digallium pentatelluride (I4/m) was studied in HSE06+D3, where its formation energy from the elements equals -0.28 eV per atom.
Within r2SCAN meta-GGA, Ba4YBi2SbO12 (P4/mmm) is found to have a formation energy from the elements of -2.45 eV per atom.